Computed values

## LiB (space group P63/mmc)
SCAN results
cell volume per atom: 10.8 Å³/atom

## ZrGeSi (space group C2/c)
WC results
cell volume per atom: 17.1 Å³/atom